r²SCAN ΔSCF on r²SCAN+rVV10 geometries predicts that a Ti atom (in Cl2Ti; bonded to 2 Cl, and to 4 Co of the surface) of the adsorbed product of the step TiCl3* → TiCl2* + Cl* (earlier: TiCl4 dissociates at its bond to Cl) on pristine Co(0001) (adsorbed at an areal density of 1.19/nm²) (remark: its lab check passed, but had no case like this; its calibration, in a metal, may not carry over; the product may have lower forms; about the mean of a spin-split line; less sure for a transition metal in a compound) has a BE(Ti 2p3/2) relative to the Fermi edge with single-line experimental calibration of 453.99 eV.

RPBE//r²SCAN+rVV10 gives the reaction Ge-H* + GaMe3 → Ge-Me* + GaHMe2 (ligand's swap with surface hydrogen) on dimerized Ge(100)-(2×1), θ(H) = 1 ML, one H on every dimer atom (1.28 nm² surface cell) (remark: not checked against measurements) a pre-reaction adsorption energy, negative when bound of 0.37 eV, an E_rxn (separated products vs. separated reactants) of 0.09 eV, an energy of the adsorbed products relative to the separated reactants, before desorption of 0.57 eV and a ΔE_des of the gaseous product of -0.47 eV.

LAK on r²SCAN geometries gives an O atom (neighbours Ga at 1.91 Å (which has 3 O), Ga at 2.06 Å (6 O), In at 2.16 Å (4 O), In at 2.29 Å (6 O); 3.27 Å from the defect) at an O vacancy holding one H (charge -1; as H on metal; the missing O was bonded to 1 In, 2 Ga and 1 Zn; nearest metals Ga at 1.8 Å, In at 1.9 Å, Ga at 2.3 Å, Zn at 2.3 Å and Ga at 3.5 Å) in In-Ga-Zn oxide (amorphous, 3:2:1 metal atomic ratio) (remark: such values missed their lab check; a learned potential made the glass; metals trap two of the electrons, and in HSE06 such forms are almost never as stable as charge +1) a nuclear quadrupole coupling constant C_Q of ¹⁷O of 2.65 MHz and a η (EFG) of 0.23.

r²SCAN+rVV10 predicts that the etch step COF2(g) → COF (on 1 O and 2 Sr) + F (on 3 Sr and 1 Ti), with the surface's Ti-O, Sr-O and Sr-O parted (COF2 breaking its C-F bond) on bare tetragonal SrTiO3(001), SrO-ended (1.21 nm² cell) has a ZPVE correction to ΔE_rxn (product relative to separated reactants) of 0.03 eV.

DD-PBE0 on HSE06 geometries predicts that Na_i-Al_Si in low quartz (silica) (charge +1, spin 1/2, about C1 symmetry, nucleus: O with 1 Si at 1.68 Å and 1 Al at 1.81 Å, with the most spin) (remark: HSE06, which gave the structure, may spread the hole too far) has a ¹⁷O isotropic hyperfine coupling constant of -60.4 MHz, an A_dip(¹⁷O) (A∥ = A_iso + 2A_dip) of -121 MHz, a ¹⁷O nuclear quadrupole coupling e²Qq/h of -13.0 MHz and a Voronoi spin population of the atom of 0.785 electrons.

transition-state theory on RPBE with r²SCAN+rVV10's prefactor gives a single Si adatom on the Mg(0001) surface (remark: the same calculation in r2SCAN+rVV10 missed its lab check on barriers; the prefactor is assumed, and may be tenfold off) an exchange frequency per pathway with a surface atom at 25 °C of 2.8e+08 s⁻¹, an exchange frequency per pathway with a surface atom at 100 °C of 2e+09 s⁻¹, an exchange frequency per pathway with a surface atom at 250 °C of 1.9e+10 s⁻¹ and an exchange frequency per pathway with a surface atom at 400 °C of 6.7e+10 s⁻¹.

BEEF-vdW on rev-vdW-DF2 geometries predicts that an ordered monolayer of the sulfonic acid C6H6O3S (R-SO3H → RSO3* + ½ H2, R = phenyl) on pristine Ag(111) (remark: this kind of calculation missed its lab check) has a molecular areal density of lowest energy per molecule (candidates 3.47, 3.97 and 4.63) of 4.63 molecules/nm².

RPBE on r²SCAN+rVV10 geometries predicts that single Nb atom on freestanding 1T-PtS2 monolayer with two S vacancies at nearest sites on opposite faces (remark: the same calculation in r2SCAN+rVV10 missed its lab check; the empty opening is metastable; at its deepest site the atom has taken the place of one Pt, which it pushed off; a lower state that displaces an atom of the sheet isn't counted) has a depth of the deepest binding site below the free-atom energy (positive if bound) of 6.49 eV.

ωB97M-V//ωB97X-D3(BJ) gives the gas-phase abstraction Ga(C2H5)3 + CF3 → Ga(C2H4)(C2H5)2 + CHF3 (remark: this method missed its lab check on activation energies) a ΔH‡ (298 K, doublet path, vs. separated reactants) of 15.1 kJ/mol.

HSE06 hybrid DFT gives the Si_i defect in cubic scandium oxide in Ia-3 a shortest Si–O bond length, q = +1 of 1.70 Å.

rev-vdW-DF2 with HSE06 band edges predicts that the Rh_Zn defect in MgZnO2 in Pmc2_1 (ordered alloy, elemental reference states for all atomic chemical potentials) (remark: not checked against measurements) has a defect formation energy at mid-gap of 3.87 eV and a stable charge state q at midgap EF of 1 e.

RPBE on rescaled PBEsol geometries predicts that adsorbed atomic F on the (111) surface of iridium in Fm-3m (close-packed B step (triangular riser) of the non-reconstructed (332) vicinal face, 12.5 Å terrace width, F line density 1 per 8.1 Å of step) (remark: the same calculation in r2SCAN+rVV10 missed its lab check) has a terrace-to-step segregation energy (lowest-energy site on each, positive for enrichment at steps) of 0.54 eV, a change in step line energy upon F segregation from the terrace to the step edge of -66 meV/Å, a dilute-limit Boltzmann estimate of log10(best step site occupancy/best terrace site occupancy) at 25 °C of 9.2, a dilute-limit Boltzmann estimate of log10(best step site occupancy/best terrace site occupancy) at 200 °C of 5.8 and a dilute-limit Boltzmann estimate of log10(best step site occupancy/best terrace site occupancy) at 400 °C of 4.1.